| compound | symmetry | system | theory | remark | result |
|---|---|---|---|---|---|
| Mn-decorated Σ5(001) twist GB in fcc-Cu | - | Cu-site substitution, solute areal density 3.13 nm⁻² | r2SCAN + Landauer transport | this method missed its lab check on pure metals' clean boundaries; what a magnetic solute adds depends strongly on the functional; may not be converged | excess specific resistance relative to the clean boundary 0.072 fΩ m²; RA product 0.230 fΩ m²; 1 − T̄ (T̄ = mean electron transmission probability) 20.3 %; Landauer G/A 0.8823 ×10¹⁵ S/m² |
| indium vacancy (V_In) in the vicinity of the Al2O3/In0.5Ga0.5As(110) interface | - | 2.6 Å into the In0.5Ga0.5As from interface 2, the lower (110) face of In0.5Ga0.5As against Al2O3, at a site bonded to 4 As, Fermi level at the VBM of In0.5Ga0.5As, against tetragonal In | HSE06 | one site in one model; includes a wider rearrangement of the stack; the defect moves or rebonds away from this site; not converged with the cell's size; an unsure charge correction; a hybrid's energy for a metal is a doubtful reference; not checked against measurements | defect formation energy in charge state -1 1.12 eV |
| interstitial H in non-crystalline Sn-Zn oxide of metal ratio Sn:Zn = 1:1 | - | EF at CBM, ½H2 as reference state, 155-atom structure no. 3 | HISS | a learned potential made the glass; the activation energy is too high, to judge by measurements on In-Ga-Zn oxides | combined formation (lowest) and long-range migration energy, E_f + Eb, in the +1 charge state 0.48 eV |
| process NH2OH + SiH(SiH3)(OSiH3)2 → SiH(ONH2)(OSiH3)2 + SiH4 in the aqueous phase | - | un-ionized molecules at 1 M in pure water, without explicit solvation | ωB97M-V/SMD//B3LYP-D4 | checked against only a few measurements | G(products) − G(reactants) at 25 °C -121.4 kJ mol⁻¹; ΔrE (electronic) -125.4 kJ mol⁻¹ |
| amorphous In-Ga-Zn oxide (In:Ga:Zn = 3:2:1) | - | Ga atom (bonded to 4 O; 3.86 Å from the defect) at an O vacancy with one H 2.3 Å away (charge -1; as H on metal; the missing O was bonded to 2 In and 2 Ga; the metals nearest to the vacant site are In at 1.8 Å, Ga at 2.2 Å, In at 2.4 Å, Ga at 2.4 Å and In at 2.8 Å) | r²SCAN | not checked against measurements; a learned potential made the glass; metals trap two of the electrons, and in HSE06 such forms are almost never as stable as charge +1; without the cell's charged background, about 0.2 eV higher per unit of positive charge; with the core hole its sign may differ | initial-state Ga 1s core-level binding energy shift relative to the Ga average in the defect-free film 0.47 eV; initial-state ΔBE(Ga 1s) vs. the same atom without the defect 0.18 eV |
| bare, unpassivated (110) GaAs | - | Hf atom (bonded to 3 N and 5 C) of intact adsorbed HfCp(NMe2)3, adsorbate coverage of 0.74 per nm² | PBEsol ΔSCF on r2SCAN+rVV10 geometries | not checked against measurements; less sure for a transition metal in a compound | Hf 4f7/2 core-level shift relative to Hf bonded to 3 N and 5 C in gas-phase HfCp(NMe2)3 0.59 eV |
| gas-phase dissociation ScEt2(NH2) → ScEt2 + NH2 | - | - | ωB97M-V//ωB97X-D3(BJ) | not checked against measurements | bond dissociation energy D_0 4.46 eV |
| amorphous In-Ga oxide (In:Ga = 2:1) | - | Ga atom (bonded to 4 O at 1.84 to 1.87 Å), defect-free, quenched sample 3 | LAK on r2SCAN geometries | such values missed their lab check; a learned potential made the glass | C_Q(⁷¹Ga) 17.8 MHz |
| N on O's site near the interface of amorphous HfO2 on amorphous InGaZn4O7 | - | 1.7 Å into the amorphous HfO2 from interface 2, at a site bonded to 3 Hf, Fermi level at the VBM of amorphous InGaZn4O7, against N2 molecules and O2 molecules | HSE06 | one site in one model; not checked against measurements | defect formation energy in charge state +1 2.69 eV; defect formation energy in charge state 0 5.28 eV |
| low-cristobalite SiO2(101) carrying 4.9 single (Q³) SiOH groups per 100 Å² | - | reaction Si-O-H* + GaMe3 → Si-O-GaMe2* + CH4 (next cycle's ligand exchange; following O-H* + SiCl4 → O-SiCl3* + HCl and then O-SiCl3* + H2O → O-SiCl2(OH)* + HCl and then O-SiCl2(OH)* + H2O → O-SiCl(OH)2* + HCl and then O-SiCl(OH)2* + H2O → O-Si(OH)3* + HCl; the grafted Si is bonded to one O of the surface), computational cell spanning 1.63 nm^2 | HSE06-D3(BJ)//r2SCAN+rVV10 | - | lowest unoccupied orbital energy of the slab on the vacuum scale after the step, once any gaseous product has left -1.41 eV |
| splitting of surface-bound CH3CH(CH3)NCHCHNC(CH3)CH3 into surface-bound CH3CH(CH3)NCHCHNC(CH2)CH3 and one hydrogen adatom on the nickel/silicon-terminated (010) face of NiSi (b the shortest axis, c the longest) | - | - | harmonic transition-state theory on RPBE//rev-vdW-DF2 | may include a sideways shift of the top layer, which this method favours | log10 of the rate constant of the forward reaction in s⁻¹ at 200 °C 3.8; log10 of the rate constant of the forward reaction in s⁻¹ at 300 °C 5.4; log10 of the rate constant of the forward reaction in s⁻¹ at 400 °C 6.6; log10 of the reverse rate coefficient in s⁻¹ per surface site at 300 °C, for unit coverages of the reacting species 0.2 |
| As2Se3 | C2/m | Pd on As's site, on the 4i site with 3 Se neighbours at a mean 2.47 Å | DD-RSH-CAM | this method missed its lab check on levels | ZPL for capture of a valence-band hole (initial charge state -2) 0.48 eV; reorganization energy for hole capture by the q = -2 defect 0.90 eV |
| isolated Ni adatom on the bare TaC(100) surface | - | - | RPBE | the same calculation in r2SCAN+rVV10 missed its lab check on metal adatoms | E_ads (vs. isolated atom, negative = bound) -3.014 eV |
| gas-phase dissociative ionization e⁻ + MoCl5(SMe) → MoCl5 + SMe⁺ (rearranged) + 2 e⁻ | - | - | r2SCAN-D4//ωB97X-D3(BJ) | not checked against measurements | thermochemical onset at 0 K 8.82 eV |
| a-La2O3/a-SiO2 interface with a nearby oxygen vacancy | - | in a-La2O3 4.1 Å from interface 1, at a site bound to 4 La, Fermi energy at the a-La2O3 valence-band edge, against the isolated O2 molecule | r²SCAN | one site in one model; a lower electronic state wasn't relaxed; not converged with the cell's size; not checked against measurements | defect formation energy in charge state 0 6.19 eV |
| protolytic elimination of HCl from WO2(NH2)Cl + NH3 to form WO2(NH2)2 in the gas phase | - | - | ωB97M-V//ωB97X-D3(BJ) | - | transmission coefficient κ (Eckart tunneling, highest TS, 100 °C) 1.2; transmission coefficient κ (Eckart tunneling, highest TS, 200 °C) 1.1; transmission coefficient κ (Eckart tunneling, highest TS, 300 °C) 1.1; transmission coefficient κ (Eckart tunneling, highest TS, 400 °C) 1.1 |
| rutile GeO2 | P42/mnm | vacancy of Ge, net spin 2 μB at charge -2 and 1 μB at charge -3 | HSE06 | - | (2-/3-) defect level above the top of the valence band 1.80 eV; (2-/3-) defect level below the bottom of the conduction band 1.97 eV |
| Nb_6 on TiN(111):O, with O in all sites of the next N layer | - | without surface reaction | GGA-PBEsol | the same calculation in r2SCAN+rVV10 missed its lab check; a larger cell may hold a lower, longer shape; an idealized termination | total energy difference, heaped or upright configuration minus flat-lying configuration -2.09 eV |
| metathesis reaction RhHCl2 + BH3 → RhH2Cl + BH2Cl in the gas phase | - | - | ωB97X-D3(BJ) | - | ΔrS(298 K, 1 bar) -0.1 J/(mol K); zero-point energy difference (products minus reactants) 5.4 kJ mol⁻¹ |
| amorphous gallium-zinc oxide (1:5 Ga:Zn) | - | Zn atom (bonded to 4 O; 3.40 Å from the defect) at interstitial H (charge -1; as H on metal; nearest metals Zn at 1.7 Å, Ga at 1.8 Å, Zn at 2.2 Å, Zn at 3.0 Å and Zn at 3.1 Å) | r²SCAN | not checked against measurements; a learned potential made the glass; usually not the lowest form at this charge; without the cell's charged background, about 0.2 eV higher per unit of positive charge; with the core hole its sign may differ | initial-state Zn 1s core-level binding energy shift relative to the Zn average in the defect-free film -0.05 eV; initial-state ΔBE(Zn 1s) vs. the same atom without the defect -0.08 eV |
| amorphous indium-zinc oxide (1:3 In:Zn) | - | O atom (bonded to 1 In and 3 Zn; 3.18 Å from the defect) at an O vacancy holding one H (charge -1; as H on metal; the missing O was bonded to 1 In and 3 Zn; nearest metals Zn at 1.9 Å, Zn at 2.0 Å, Zn at 2.1 Å, In at 2.2 Å and Zn at 3.1 Å) | r²SCAN | such values missed their lab check; a learned potential made the glass; it may ionize in a larger cell; metals trap two of the electrons, and in HSE06 such forms are almost never as stable as charge +1; the sign means little, as η is near 1 | C_Q (e²qQ/h) of ¹⁷O -1.01 MHz; electric field gradient asymmetry parameter 0.98 |
| amorphous indium-zinc oxide (2:1 In:Zn) | - | In atom (with a share of the trapped electrons; neighbours O at 2.20, 2.22, 2.23 and 2.40 Å; nearest metal In at 2.94 Å; 3.37 Å from the defect) at interstitial H (charge -1; as a hydroxyl; nearest metals In at 2.4 Å, In at 2.7 Å, In at 2.7 Å, In at 3.3 Å and In at 3.4 Å) | r²SCAN | such values missed their lab check, which had only other elements; a learned potential made the glass; it may ionize in a larger cell; metals trap two of the electrons, and in HSE06 such forms are almost never as stable as charge +1 | ¹¹⁵In quadrupolar coupling constant C_Q 215 MHz; electric field gradient asymmetry parameter 0.41 |
| m-hafnium oxide | - | Lu_Hf-In_Hf, charge -1, spin 1/2, about C1 symmetry, nucleus: In with 7 O at 2.11 to 2.38 Å, part of the defect, 2.28 Å from the atom with the most spin | PBEsol on HSE06 geometries | this charge is never the stable one | ¹¹⁵In nuclear quadrupole coupling constant 89.6 MHz; Voronoi atomic spin population ρ -0.003 electrons |
| wurtzite aluminum nitride | - | Pd_Al center, charge +1, spin 1, about C3v symmetry, nucleus: Al with 4 N at 1.87 to 1.89 Å, 3.18 Å from the atom with the most spin, mean of 6 alike | HSE06 | the isotropic part lacks core polarization | smallest-magnitude principal component of A(²⁷Al) 0.12 MHz; intermediate-magnitude principal component of A(²⁷Al) -1.95 MHz; ²⁷Al principal hyperfine constant Aii (largest in magnitude) -2.43 MHz |
| argon impurity at the CSL Σ7 (21-30)[0001] symmetric tilt boundary in close-packed hexagonal ruthenium | - | energetically preferred site, 0.61 nm² of boundary area per solute atom | r²SCAN | - | minimum Ar-Ru distance from the solute 2.71 angstrom; Bader charge of the Ar solute -0.12 e; Voronoi volume of the Ar solute 18.2 Å3 |
| alpha-alumina | R-3c | V_Al-C_Al, charge +2, spin 2, about C1 symmetry, nucleus: O with 4 Al at 1.87 to 2.00 Å, 9.22 Å from the atom with the most spin | r2SCAN on HSE06 geometries | the ground state is unsure; in a test radical the isotropic part was over 25% off the all-electron value | isotropic hyperfine parameter a for ¹⁷O -8.38 MHz; ¹⁷O anisotropic hfi parameter (A∥ − a)/2 -6.47 MHz |
| W(110)-electrode/monoclinic HfO2(010)/W(110)-electrode structure | - | O atom (bonded to 3 Hf at 2.07 to 2.16 Å; 4.0 Å from the defect's centre; 4.4 Å into the monoclinic HfO2(010) from the electrode's outer plane) at C on O's site (1.4 Å outside the electrode's outer plane) in a stack | LAK ΔSCF on r2SCAN geometries | atoms' shifts narrowly missed their lab check; one small model of the interface; atoms move off their sites; the shift's zero is unsure by a few tenths of an eV | O 1s BE shift (zero at the mean line of defect-free monoclinic HfO2(010), 3–5.5 Å from the metal) -0.09 eV |
| excess Ni atom in non-crystalline Y2Si2O7 | - | q = +1, midgap Fermi level, mean over the most stable site in each supercell | DD-PBE0 on r2SCAN geometries | not checked against measurements; a learned potential made the glass | solution energy referenced to the isolated Ni atom -2.82 eV |
| amorphous InGaZnO4 (cooled at 270 K/ps) | - | Zn atom (bonded to 3 O; to 4 O without the defect; 1.91 Å from the defect) at an O vacancy with one H 4.6 Å away (charge +1; as H on metal; the missing O was bonded to 1 In and 3 Zn; the metals nearest to the vacant site are Zn at 1.9 Å, Zn at 2.3 Å, In at 2.6 Å, Zn at 2.9 Å and Ga at 3.2 Å) | HSE06 on r2SCAN geometries | such values missed their lab check; a learned potential made the glass; includes a lasting rearrangement of the glass | ⁶⁷Zn quadrupole coupling C_Q (eQV_zz/h) 50.8 MHz |
| RhH(CO)4* → RhH(CO)3* + CO* on NH-precovered Rh(111) (6.0 NH/nm²) | - | periodic surface cell of 1.01 square nanometres | r2SCAN+rVV10//rev-vdW-DF2 | the same calculation in rev-vdW-DF2 missed its lab check on clean surfaces' barriers; a bond is so stretched that an adsorbate may be little more than its pieces; the layer rearranges into a higher form than its reference, and a lower one may exist; an adsorbed state may be short-lived; it may split as it lands; no saddle, as the path falls straight to the products; the slab's lower magnetic state isn't used | top of the proposed energy profile, referenced to the adsorbed reactant 0.14 eV |
| the gas-phase ligand exchange WOCl4 + In(CH3)3 → WO(CH3)Cl3 + In(CH3)2Cl | - | - | ωB97X-D3(BJ) | - | ΔrS(298 K, 1 bar) 1.0 J/(mol K); zero-point energy difference (products minus reactants) 5.2 kJ mol⁻¹ |
| atomic I adsorbed on Al-terminated Al3Ta(110) precovered with 17.2 Al per nm² | - | 1.4 nm² cell | rev-vdW-DF2 | this method missed its lab check on clean surfaces | ΔE_ads (negative for stable adsorption) -2.71 eV; ΔE_ads relative to the clean surface (positive = weaker adsorption) 0.18 eV |